Relaxed structures from a DFT study of these cases:
- a Si vacancy with added 2 H near the interface of nitrided SiO2 on 4H-SiC(11-20)
- a Si vacancy near the interface of nitrided SiO2 on 4H-SiC(11-20)

They can include metastable forms and reference structures, such as a clean host or a free molecule. Learned potentials proposed many of the starting structures, and made any amorphous part.

A periodic cell (C68H6N12O60Si106, charge +2), relaxed in r2SCAN:
252
Lattice="10.6618 0 0 0 10.0772 0 0.2082 1.0451 27.3764" pbc="T T T"
Si 2.633 0.165 0.584
C 2.722 2.126 0.56
Si 0.945 2.873 0.626
Si 8.016 0.397 0.716
Si 9.944 5.383 0.671
Si 6.196 7.814 0.702
C 6.3 9.687 0.7
Si 6.265 2.852 0.773
Si 4.583 5.285 0.768
Si 0.933 7.837 0.764
N 7.848 2.147 0.915
N 0.868 4.636 0.861
N 6.206 4.603 0.903
N 4.623 7.035 0.913
N 10.008 7.131 0.907
N 1.005 9.598 0.857
C 0.038 2.123 2.135
C 8.932 4.663 2.128
C 3.614 9.655 2.131
Si 0.072 0.235 2.166
Si 5.373 0.261 2.191
C 5.345 2.143 2.246
Si 3.576 2.74 2.192
Si 8.907 2.774 2.17
C 3.58 4.637 2.221
Si 1.814 5.27 2.199
Si 7.16 5.283 2.193
C 1.869 7.149 2.227
C 7.199 7.168 2.161
Si 3.642 7.752 2.201
Si 8.977 7.797 2.177
C 8.958 9.697 2.16
Si 2.717 0.216 3.704
Si 8.068 0.245 3.73
C 2.693 2.113 3.729
Si 0.914 2.747 3.717
Si 9.816 5.279 3.721
Si 6.292 7.798 3.727
C 0.935 9.681 3.745
C 6.282 9.686 3.731
C 8.061 2.146 3.755
Si 6.267 2.764 3.757
C 0.931 4.638 3.754
C 6.283 4.656 3.764
Si 4.488 5.271 3.757
C 4.512 7.17 3.771
C 9.825 7.178 3.756
Si 0.954 7.791 3.753
Si 0.059 0.235 5.282
Si 5.39 0.237 5.265
C 0.049 2.128 5.281
C 5.379 2.13 5.293
Si 3.595 2.747 5.271
Si 8.937 2.756 5.286
C 3.603 4.636 5.294
C 8.937 4.645 5.281
Si 1.822 5.268 5.283
Si 7.16 5.276 5.289
C 1.836 7.165 5.295
C 7.17 7.17 5.29
Si 3.614 7.796 5.285
Si 8.947 7.798 5.286
C 3.61 9.682 5.268
C 8.942 9.683 5.283
C 2.716 2.13 6.826
C 8.047 2.13 6.836
Si 0.939 2.752 6.816
Si 6.27 2.756 6.819
C 0.94 4.639 6.831
C 6.273 4.645 6.833
Si 4.493 5.271 6.823
Si 9.829 5.272 6.817
C 4.495 7.168 6.833
C 9.832 7.167 6.83
Si 0.947 7.795 6.823
Si 6.262 7.803 6.806
C 0.945 9.681 6.833
C 6.275 9.682 6.815
Si 2.719 10.315 6.81
Si 8.056 10.314 6.818
Si 5.384 10.322 8.335
C 5.379 2.132 8.36
C 10.715 2.127 8.367
Si 8.941 2.748 8.366
Si 3.602 2.759 8.363
C 3.608 4.646 8.367
C 8.94 4.637 8.368
Si 1.829 5.271 8.36
Si 7.167 5.264 8.36
C 1.831 7.167 8.362
C 7.176 7.161 8.357
Si 3.609 7.8 8.362
Si 8.949 7.795 8.36
C 3.609 9.687 8.362
C 8.946 9.68 8.37
Si 10.724 10.313 8.372
C 2.713 2.136 9.918
C 8.046 2.127 9.921
Si 0.935 2.751 9.905
Si 6.272 2.755 9.882
C 0.945 4.639 9.904
C 6.272 4.639 9.901
Si 4.497 5.274 9.898
Si 9.83 5.254 9.903
C 4.505 7.176 9.905
C 9.839 7.154 9.893
Si 0.969 7.799 9.903
Si 6.252 7.827 9.878
C 0.954 9.681 9.929
C 6.281 9.698 9.88
Si 2.724 10.323 9.902
Si 8.067 10.313 9.906
C 7.329 7.096 11.207
C 5.377 2.192 11.435
C 3.624 4.662 11.438
Si 7.17 5.238 11.439
Si 1.836 5.268 11.436
C 1.85 7.177 11.421
Si 3.624 7.807 11.444
Si 5.376 10.352 11.37
C 10.717 2.124 11.454
Si 8.935 2.724 11.463
Si 3.576 2.777 11.463
C 8.944 4.616 11.464
Si 9.016 7.818 11.472
C 3.612 9.706 11.457
C 8.966 9.691 11.456
Si 0.088 10.311 11.488
C 6.319 10.075 12.924
Si 0.903 2.729 13.025
Si 6.251 2.791 13.006
C 0.949 4.63 12.986
C 6.288 4.691 13.03
Si 4.489 5.302 12.999
Si 9.862 5.267 12.981
C 4.498 7.178 12.99
C 9.906 7.159 12.98
H 5.546 7.506 12.952
Si 1.021 7.79 12.992
Si 8.149 10.27 13.04
Si 2.721 10.354 13.016
C 8.021 2.127 13.066
C 2.68 2.158 13.051
C 0.973 9.68 13.09
N 10.591 2.005 14.336
N 5.232 2.212 14.314
N 3.508 4.647 14.312
N 2.037 7.115 14.255
Si 1.905 5.378 14.428
N 9.054 9.572 14.381
Si 5.343 10.538 14.438
Si 3.632 2.909 14.503
Si 7.273 5.352 14.518
N 7.453 7.097 14.476
Si 3.613 7.841 14.492
Si 9.032 7.809 14.505
C 3.672 9.712 14.486
Si 9.021 2.76 14.592
C 9.03 4.661 14.57
Si 10.646 10.334 14.6
H 6.7 7.62 14.91
H 3.162 10.059 15.398
O 6.365 10.05 15.574
O 0.971 5.105 15.745
H 8.432 2.253 15.846
O 6.433 4.872 15.805
O 9.841 7.119 15.76
O 4.27 7.336 15.882
O 3.117 2.537 16.007
Si 10.046 5.491 15.958
O 0.493 9.891 16.092
O 4.147 4.677 17.139
Si 5.734 5.022 17.248
Si 6.421 10.001 17.18
Si 3.322 3.319 17.445
O 9.551 5.04 17.42
Si 4.661 7.585 17.444
O 5.162 9.108 17.635
O 7.806 9.326 17.581
O 6.415 1.419 17.722
O 5.866 6.549 17.748
Si 0.561 9.962 17.742
O 0.398 1.437 18.116
O 1.891 3.576 18.108
O 6.406 3.98 18.265
O 1.988 9.433 18.28
O 3.425 7.318 18.434
O 4.223 2.477 18.5
O 10.102 9.122 18.567
Si 5.832 2.538 18.716
Si 0.938 2.644 19.034
Si 9.871 5 19.016
Si 8.55 9.257 19.019
O 0.436 6.018 19.323
Si 2.763 8.483 19.351
O 10.305 3.508 19.455
O 7.899 7.995 19.781
O 8.609 5.47 19.915
O 8.277 10.566 19.939
O 3.982 9.257 20.065
O 6.307 2.275 20.213
O 1.812 2.122 20.277
O 1.796 7.883 20.496
Si 0.666 6.766 20.75
Si 8.433 6.847 20.779
Si 7.219 1.169 20.973
O 9.904 7.385 21.231
Si 4.578 9.746 21.484
O 6.165 10.109 21.468
O 3.757 1.011 21.819
Si 2.36 1.8 21.75
O 1.045 5.689 21.902
O 7.462 6.618 22.038
O 8.064 1.94 22.119
O 1.188 0.937 22.474
O 2.655 3.136 22.621
O 9.69 4.094 22.638
O 4.301 8.565 22.552
O 7.01 4.2 22.932
Si 8.333 3.26 23.033
Si 0.188 5.129 23.163
Si 6.84 5.775 23.292
O 5.306 6.283 23.565
Si 4.945 7.859 23.849
O 10.188 6.342 23.976
O 6.397 8.514 24.065
Si 1.03 10.817 24.069
Si 2.32 3.364 24.186
O 1.207 4.514 24.248
O 10.142 10.698 24.444
O 1.911 9.557 24.53
O 8.591 2.773 24.566
O 7.692 5.963 24.67
O 1.662 2.03 24.823
O 7.566 10.509 25.034
O 3.607 3.728 25.083
Si 9.099 6.64 25.105
O 8.895 8.241 25.054
Si 8.903 1.32 25.189
O 4.02 8.198 25.153
Si 7.441 8.918 25.196
Si 2.858 9.149 25.766
Si 4.044 3.987 26.604
O 9.532 6.109 26.582
O 6.92 8.383 26.631
O 3.396 10.472 26.621
O 9.18 1.317 26.783
O 5.595 3.468 26.831
H 0.401 3.609 26.775
O 4.106 5.614 26.846
O 1.897 8.351 26.806
H 5.974 11.074 27.181

A periodic cell (C68H6N12O60Si106, charge +3, net moment 1 μB), relaxed in r2SCAN:
252
Lattice="10.6618 0 0 0 10.0772 0 0.2082 1.0451 27.3764" pbc="T T T"
Si 2.639 0.167 0.567
C 2.727 2.127 0.554
Si 0.949 2.872 0.615
Si 8.022 0.4 0.703
Si 9.94 5.387 0.657
Si 6.2 7.817 0.688
C 6.304 9.691 0.693
Si 6.269 2.855 0.761
Si 4.583 5.292 0.755
Si 0.936 7.836 0.751
N 7.85 2.15 0.915
N 0.866 4.634 0.864
N 6.204 4.605 0.905
N 4.627 7.038 0.911
N 10.012 7.133 0.903
N 1.012 9.598 0.86
C 0.041 2.126 2.133
C 8.936 4.667 2.127
C 3.616 9.659 2.128
Si 0.073 0.238 2.158
Si 5.378 0.265 2.181
C 5.349 2.147 2.244
Si 3.578 2.743 2.181
Si 8.908 2.779 2.165
C 3.583 4.64 2.22
Si 1.817 5.276 2.191
Si 7.163 5.292 2.186
C 1.872 7.153 2.224
C 7.202 7.174 2.154
Si 3.645 7.756 2.192
Si 8.98 7.801 2.169
C 8.96 9.7 2.157
Si 2.722 0.219 3.698
Si 8.072 0.25 3.724
C 2.697 2.117 3.725
Si 0.915 2.752 3.712
Si 9.815 5.286 3.717
Si 0.957 7.794 3.747
Si 6.299 7.802 3.72
C 0.939 9.684 3.745
C 6.284 9.691 3.726
C 8.064 2.151 3.753
Si 6.267 2.77 3.754
C 0.934 4.641 3.753
C 6.286 4.661 3.762
Si 4.49 5.277 3.752
C 4.516 7.175 3.767
C 9.828 7.183 3.752
Si 0.061 0.241 5.28
Si 5.395 0.243 5.263
C 0.051 2.133 5.279
C 5.382 2.135 5.29
Si 3.596 2.754 5.269
Si 8.935 2.766 5.287
C 3.606 4.641 5.292
C 8.942 4.652 5.28
Si 1.824 5.276 5.283
Si 7.161 5.288 5.287
C 1.839 7.17 5.293
C 7.173 7.178 5.278
Si 3.619 7.801 5.283
Si 8.95 7.804 5.283
C 3.612 9.687 5.266
C 8.943 9.689 5.282
C 2.717 2.135 6.822
C 8.05 2.138 6.835
Si 0.938 2.761 6.819
Si 6.269 2.766 6.822
C 0.942 4.646 6.829
C 6.277 4.652 6.83
Si 4.494 5.281 6.826
Si 9.826 5.283 6.822
C 4.5 7.174 6.83
C 9.834 7.175 6.829
Si 0.95 7.801 6.824
Si 6.275 7.807 6.806
C 0.946 9.686 6.832
C 6.276 9.689 6.812
Si 2.722 10.321 6.812
Si 8.057 10.323 6.821
C 7.171 7.176 8.346
Si 5.388 10.327 8.343
C 5.382 2.139 8.357
C 10.715 2.134 8.365
Si 3.602 2.766 8.368
Si 8.937 2.76 8.375
C 8.941 4.647 8.368
C 3.609 4.651 8.365
Si 1.828 5.281 8.367
Si 7.164 5.282 8.368
C 1.835 7.173 8.361
Si 3.615 7.806 8.365
Si 8.948 7.803 8.366
C 3.61 9.692 8.361
C 8.944 9.688 8.369
Si 10.723 10.32 8.378
C 2.714 2.14 9.914
C 8.047 2.135 9.922
Si 0.934 2.759 9.913
Si 6.268 2.767 9.893
C 0.943 4.645 9.902
C 6.275 4.649 9.901
Si 4.497 5.283 9.906
Si 9.824 5.27 9.915
C 4.507 7.181 9.906
C 9.839 7.166 9.898
Si 0.963 7.804 9.906
Si 6.265 7.824 9.882
C 0.951 9.687 9.928
C 6.279 9.7 9.88
Si 2.724 10.326 9.911
Si 8.065 10.32 9.916
C 7.31 7.104 11.24
C 5.377 2.186 11.43
C 3.622 4.662 11.438
Si 1.833 5.275 11.445
C 1.845 7.18 11.42
Si 5.378 10.352 11.386
C 10.717 2.129 11.452
Si 8.932 2.735 11.479
Si 3.582 2.779 11.47
C 8.943 4.627 11.465
Si 7.16 5.252 11.457
Si 3.623 7.809 11.451
Si 9.004 7.819 11.48
C 3.609 9.707 11.456
C 8.961 9.695 11.458
Si 10.743 10.314 11.497
C 6.307 10.015 12.931
C 2.681 2.158 13.048
Si 0.905 2.73 13.033
Si 6.255 2.784 13.012
C 0.948 4.631 12.986
C 6.284 4.685 13.035
Si 4.49 5.302 13.011
Si 9.856 5.275 12.991
C 4.491 7.176 12.995
C 9.902 7.165 12.983
H 5.535 7.507 12.953
Si 1.014 7.792 13.001
Si 8.127 10.278 13.05
Si 2.719 10.352 13.023
C 8.031 2.133 13.066
C 0.967 9.682 13.088
N 10.594 2.006 14.335
N 5.231 2.191 14.305
N 3.502 4.638 14.311
N 2.03 7.112 14.256
Si 1.901 5.377 14.439
N 9.051 9.572 14.377
Si 5.343 10.512 14.437
Si 3.639 2.897 14.512
Si 7.27 5.352 14.532
N 7.451 7.091 14.494
Si 3.606 7.838 14.501
Si 9.023 7.81 14.519
C 3.661 9.707 14.493
Si 9.021 2.765 14.59
C 9.03 4.664 14.575
Si 10.641 10.335 14.607
H 6.694 7.621 14.914
H 3.148 10.054 15.403
O 6.364 10.039 15.578
O 0.967 5.099 15.748
H 8.432 2.25 15.841
O 6.423 4.857 15.806
O 9.848 7.121 15.762
O 4.263 7.326 15.883
O 3.12 2.526 16.009
Si 10.043 5.492 15.968
O 0.493 9.886 16.09
O 4.143 4.667 17.136
Si 6.416 9.994 17.185
Si 5.73 5.013 17.254
O 9.544 5.038 17.423
Si 4.657 7.577 17.447
Si 3.32 3.31 17.452
O 5.155 9.1 17.633
O 7.801 9.318 17.584
O 6.408 1.413 17.723
O 5.863 6.541 17.747
Si 0.559 9.954 17.745
O 0.387 1.429 18.111
O 1.883 3.566 18.101
O 6.403 3.973 18.27
O 1.987 9.43 18.28
O 3.418 7.309 18.432
O 4.219 2.473 18.51
O 10.101 9.11 18.563
Si 5.829 2.53 18.722
Si 0.929 2.635 19.028
Si 9.866 4.992 19.02
Si 8.549 9.249 19.02
O 0.431 6.01 19.325
Si 2.76 8.476 19.35
O 10.299 3.5 19.455
O 7.898 7.988 19.784
O 8.604 5.461 19.921
O 8.28 10.558 19.941
O 3.983 9.246 20.064
O 6.308 2.267 20.218
O 1.807 2.112 20.269
O 1.791 7.88 20.497
Si 0.665 6.76 20.749
Si 8.432 6.84 20.78
Si 7.22 1.159 20.973
O 9.903 7.372 21.239
Si 4.579 9.741 21.479
O 6.166 10.099 21.471
Si 2.361 1.793 21.738
O 3.758 1.006 21.814
O 1.051 5.683 21.902
O 7.461 6.612 22.042
O 8.064 1.928 22.125
O 1.189 0.932 22.47
O 2.653 3.13 22.612
O 9.688 4.09 22.635
O 4.298 8.565 22.556
O 7.008 4.19 22.938
Si 8.333 3.252 23.027
Si 0.19 5.121 23.156
Si 6.839 5.765 23.288
O 5.306 6.277 23.57
Si 4.95 7.854 23.84
O 10.195 6.333 23.979
O 6.4 8.513 24.061
Si 1.036 10.811 24.061
Si 2.318 3.356 24.172
O 1.202 4.501 24.249
O 10.151 10.688 24.45
O 1.913 9.549 24.529
O 8.597 2.77 24.566
O 7.688 5.958 24.672
O 1.674 2.019 24.823
O 3.605 3.726 25.074
Si 9.098 6.632 25.093
O 8.901 8.235 25.058
O 7.574 10.505 25.052
Si 8.911 1.318 25.18
O 4.033 8.192 25.157
Si 7.447 8.912 25.187
Si 2.867 9.142 25.752
Si 4.047 3.989 26.586
O 9.526 6.104 26.581
O 6.923 8.376 26.628
O 3.403 10.465 26.619
O 9.194 1.325 26.783
O 5.596 3.471 26.827
H 0.401 3.605 26.768
O 4.102 5.615 26.845
O 1.91 8.346 26.807
H 5.984 11.076 27.168

A periodic cell (C68H6N12O60Si106, charge +2), relaxed in r2SCAN:
252
Lattice="10.6618 0 0 0 10.0772 0 0.2082 1.0451 27.3764" pbc="T T T"
Si 2.627 0.163 0.602
C 2.718 2.125 0.573
Si 0.943 2.878 0.64
Si 8.009 0.403 0.725
Si 9.94 5.382 0.682
Si 6.191 7.814 0.722
C 6.295 9.688 0.719
Si 6.261 2.853 0.794
Si 4.579 5.284 0.783
Si 0.925 7.837 0.78
N 7.845 2.151 0.929
N 0.865 4.639 0.867
N 6.202 4.604 0.917
N 4.617 7.036 0.923
N 9.999 7.131 0.918
N 0.997 9.6 0.868
C 0.034 2.126 2.147
C 8.925 4.667 2.139
C 3.609 9.657 2.146
Si 0.065 0.238 2.178
Si 5.367 0.262 2.214
Si 3.574 2.742 2.207
Si 8.905 2.777 2.185
C 3.572 4.64 2.232
Si 1.809 5.271 2.209
Si 7.156 5.285 2.209
C 1.863 7.152 2.24
C 7.193 7.172 2.179
Si 3.635 7.752 2.215
Si 8.968 7.798 2.192
C 8.952 9.7 2.17
C 5.34 2.145 2.265
Si 2.709 0.218 3.718
Si 8.059 0.248 3.744
C 2.685 2.117 3.743
Si 0.909 2.751 3.728
Si 9.811 5.283 3.733
Si 6.285 7.798 3.749
C 8.055 2.15 3.771
Si 6.263 2.766 3.773
C 0.923 4.644 3.764
C 6.274 4.66 3.78
Si 4.483 5.273 3.765
C 4.505 7.174 3.783
C 9.816 7.184 3.774
Si 0.944 7.793 3.764
C 0.927 9.686 3.761
C 6.276 9.69 3.759
Si 0.048 0.241 5.293
Si 5.381 0.24 5.293
C 0.04 2.133 5.295
C 5.372 2.134 5.313
Si 3.59 2.75 5.279
Si 8.93 2.762 5.298
C 3.592 4.64 5.304
C 8.928 4.652 5.295
Si 1.814 5.273 5.289
Si 7.154 5.283 5.3
C 1.826 7.171 5.311
C 7.16 7.178 5.313
Si 3.605 7.796 5.294
Si 8.935 7.801 5.303
C 3.602 9.685 5.288
C 8.931 9.689 5.307
C 2.706 2.132 6.838
Si 0.93 2.758 6.822
Si 6.262 2.76 6.833
C 0.929 4.646 6.841
Si 4.484 5.275 6.824
Si 9.819 5.281 6.825
C 4.487 7.172 6.845
Si 0.931 7.798 6.83
Si 6.261 7.8 6.836
Si 2.708 10.319 6.82
Si 8.044 10.322 6.839
C 8.039 2.138 6.856
C 6.264 4.652 6.851
C 9.817 7.177 6.858
C 0.932 9.686 6.855
C 6.265 9.686 6.866
C 5.372 2.133 8.383
C 10.706 2.135 8.382
Si 3.593 2.758 8.366
Si 8.932 2.76 8.377
C 3.594 4.645 8.37
C 8.932 4.65 8.384
Si 1.816 5.276 8.362
Si 7.159 5.278 8.37
C 1.811 7.173 8.38
C 7.159 7.178 8.406
Si 3.586 7.798 8.352
Si 8.934 7.802 8.385
C 3.593 9.687 8.387
C 8.928 9.689 8.406
Si 5.367 10.324 8.388
Si 10.705 10.322 8.384
C 2.706 2.134 9.93
C 8.039 2.138 9.944
Si 0.926 2.756 9.91
Si 6.264 2.768 9.89
C 0.933 4.646 9.916
C 6.268 4.645 9.91
Si 4.49 5.269 9.881
Si 9.817 5.275 9.913
C 4.494 7.171 9.89
Si 0.931 7.794 9.909
Si 6.24 7.803 9.9
Si 2.709 10.324 9.914
Si 8.042 10.328 9.931
C 9.792 7.175 9.955
C 0.924 9.683 9.959
C 6.269 9.688 9.998
C 5.383 2.198 11.444
C 3.624 4.656 11.429
Si 7.137 5.227 11.449
Si 1.839 5.267 11.432
C 1.859 7.178 11.427
Si 3.633 7.805 11.392
C 10.706 2.13 11.47
Si 3.58 2.777 11.457
Si 8.932 2.756 11.47
C 8.929 4.649 11.475
Si 8.923 7.785 11.506
C 3.609 9.695 11.483
C 8.89 9.68 11.507
Si 10.728 10.314 11.513
Si 5.353 10.417 11.482
C 7.061 7.133 11.562
C 6.146 7.583 12.616
C 4.756 7.146 12.909
C 2.684 2.15 13.048
Si 0.912 2.733 13.028
Si 6.27 2.792 12.999
C 0.96 4.635 12.992
C 6.314 4.647 13.043
Si 4.531 5.248 12.957
Si 9.868 5.271 12.988
C 9.896 7.163 13.006
Si 1.037 7.791 12.988
H 6.384 8.553 13.026
Si 2.706 10.345 13.017
C 8.044 2.142 13.095
C 0.964 9.675 13.108
Si 8.246 10.383 13.087
N 2.156 7.106 14.179
Si 5.373 10.535 14.231
N 5.251 2.187 14.286
N 3.55 4.644 14.292
N 10.611 2.006 14.35
Si 1.95 5.383 14.407
Si 3.74 7.817 14.401
N 9.061 9.583 14.402
C 3.736 9.677 14.414
Si 3.651 2.896 14.478
Si 7.288 5.301 14.534
N 7.432 7.075 14.52
Si 9.038 7.807 14.52
Si 9.046 2.775 14.609
C 9.056 4.661 14.587
Si 10.678 10.346 14.623
H 6.763 7.506 15.152
O 6.43 9.998 15.343
H 3.332 9.995 15.388
O 1.007 5.169 15.731
O 6.441 4.848 15.819
O 9.827 7.132 15.79
O 4.381 7.292 15.788
H 8.462 2.26 15.862
O 3.113 2.542 15.972
Si 10.072 5.501 15.964
O 0.537 9.89 16.097
Si 6.459 10.018 16.982
O 4.141 4.671 17.139
Si 5.728 5.014 17.255
Si 3.319 3.303 17.419
O 9.581 5.022 17.413
Si 4.695 7.598 17.361
O 6.409 1.447 17.502
O 5.196 9.133 17.455
O 7.821 9.346 17.474
O 5.873 6.55 17.734
Si 0.577 9.967 17.75
O 0.37 1.435 18.126
O 1.892 3.55 18.09
O 6.398 3.96 18.258
O 3.423 7.366 18.308
O 2.008 9.486 18.311
O 4.228 2.423 18.43
O 10.103 9.09 18.505
Si 5.84 2.482 18.61
Si 8.544 9.236 18.934
Si 0.941 2.635 19.04
Si 9.89 4.997 19.014
O 0.454 6.018 19.3
Si 2.804 8.483 19.316
O 10.317 3.509 19.462
O 7.893 7.967 19.685
O 8.623 5.47 19.901
O 8.289 10.53 19.873
O 4.073 9.183 20.021
O 6.305 2.163 20.091
O 1.819 2.121 20.278
O 1.838 7.866 20.452
Si 0.677 6.781 20.723
Si 8.438 6.863 20.738
Si 7.239 1.133 20.92
O 9.911 7.423 21.167
Si 4.615 9.712 21.458
O 6.202 10.079 21.463
O 3.77 0.973 21.737
Si 2.381 1.778 21.746
O 1.036 5.711 21.882
O 8.069 1.96 22.033
O 7.474 6.647 22.005
O 1.211 0.921 22.475
O 4.313 8.559 22.544
O 2.708 3.099 22.626
O 9.706 4.092 22.612
O 7.028 4.218 22.871
Si 8.339 3.26 22.985
Si 0.195 5.132 23.149
Si 6.855 5.787 23.261
O 5.317 6.282 23.538
Si 4.944 7.852 23.852
O 10.195 6.336 23.972
O 6.394 8.503 24.078
Si 1.032 10.815 24.075
Si 2.342 3.356 24.183
O 1.234 4.513 24.206
O 10.141 10.707 24.436
O 8.571 2.758 24.514
O 1.908 9.556 24.542
O 7.705 5.955 24.64
O 1.662 2.034 24.818
O 7.564 10.501 25.021
O 3.613 3.725 25.094
Si 9.105 6.635 25.106
O 4.009 8.192 25.146
O 8.892 8.234 25.052
Si 8.892 1.323 25.179
Si 7.44 8.913 25.209
Si 2.854 9.145 25.782
Si 4.043 3.985 26.622
O 9.531 6.109 26.584
O 6.923 8.389 26.647
O 3.391 10.469 26.633
O 9.158 1.337 26.773
O 5.594 3.467 26.849
H 0.402 3.609 26.787
O 1.89 8.35 26.819
O 4.107 5.614 26.856
H 5.958 11.078 27.207
